Formula & Symmetry & Case & Theory & Remark & E$_{vac}$ − E$_{CBM}$ [eV] \\
\hline
MoO$_{2}$Cl$_{2}$ & - & oxygen-site hydrogen (site 2 of 2) in a sheet, on 1 of 8 sublattice sites & GGA-PBEsol & - & 5.53 \\
GaScN$_{2}$(0 1 0) surface & Cm, monoclinic & thickness t = 8.4 Å & SG4 & - & 2.34 \\
SnCsSb(11$\bar{2}$0) surface & P6$_{3}$mc, hexagonal & thickness t = 9.0 Å & HSE12s & - & 2.68 \\
Al5P2Sb3 & R3m & (11-20) surface, 4.2 Å film & LDA & - & 3.86 \\
SnAgBaNaSe$_{4}$(1 0 0) surface & I$\bar{4}$, tetragonal & thickness t = 7.4 Å & HSE & - & 3.45 \\
AgZnGaSe3 & Cm & (010) surface, 10.0 Å film & optB86b-vdW & - & 4.42 \\
MoWS$_{3}$Se & - & neutral sulfur-on-tungsten antisite defect in a sheet, cell size N$_{atoms}$ = 36 & GGA-PBEsol & doubtful & 4.96 \\
IrPTe(0 0 1) surface & P2$_{1}$3, cubic & thickness t = 15.1 Å & TPSS & - & 4.52 \\
HfZrTiS6 & Cm & sheet, 2 layers & r2SCAN+rVV10 & - & 5.63 \\
Ge$_{2}$PtS$_{2}$Te$_{2}$ & - & neutral germanium vacancy in a sheet, cell size N$_{atoms}$ = 35 & r2SCAN+D3(BJ)-ATM & doubtful & 4.82 \\
GeHfO$_{3}$(11$\bar{2}$0) surface & R3m, rhombohedral & thickness t = 8.6 Å & GGA-PBEsol & - & 2.73 \\
TlLiCl$_{4}$ & C2/m, monoclinic & sheet, 2 ML & r2SCAN+D4 & - & 5.75 \\